Compound  System  Method  Remark  Result
amorphous oxide with a metal composition of In:Ga:Zn = 1:1:4  O atom (of those within 4 Å) whose 1s level changes most at an O vacancy holding one H (charge +1)  LAK ΔSCF on r2SCAN geometries  not checked against measurements; a learned potential made the glass; without the cell's charged background, about 0.2 eV higher per unit of positive charge; some sites include a lasting rearrangement of the glass  mean O 1s core-level binding-energy shift over 18 sites (relative to the O mean in the defect-free film) 0.29 eV; O 1s core-level shift (CLS) from the mean O 1s BE of the defect-free film, minimum across 18 sites -0.81 eV; highest of 18 site-resolved oxygen 1s binding-energy shifts, with the oxygen mean in the defect-free film taken as zero 0.92 eV; mean core-level binding-energy shift ΔEB of O 1s (4 sites bonded to 1 Ga and 3 Zn, zero at the O average of the defect-free film) 0.25 eV; mean core-level binding-energy shift ΔEB of O 1s (4 sites bonded to 2 In and 2 Zn, zero at the O average of the defect-free film) 0.58 eV
amorphous oxide with a metal composition of In:Ga:Zn = 1:3:6  O atom (bonded to 1 In, 1 Ga and 1 Zn; 3.78 Å from the defect) at an O vacancy holding two H (charge 0; as two H on metals; the missing O was bonded to 3 In and 1 Zn; nearest metals Zn at 2.3 Å, In at 2.3 Å, In at 2.4 Å, In at 2.5 Å and In at 3.0 Å)  DFT (r2SCAN)  such values missed their lab check; a learned potential made the glass  ¹⁷O QCC (C_Q) 4.78 MHz; asymmetry parameter of the nuclear quadrupole interaction 0.88